Compound & System & Method & Remark & Integral adsorption energy per N atom relative to gaseous NH3 − 3/2 H2, negative if exothermic [eV] \\
\hline
atomic N overlayer on the Si-terminated (10-12) facet of NbSi2 & N coverage of 4.9 atoms/nm² & r2SCAN+rVV10 on rescaled rev-vdW-DF2 geometries & the same calculation in rev-vdW-DF2 missed its lab check on pure metals & -0.16 \\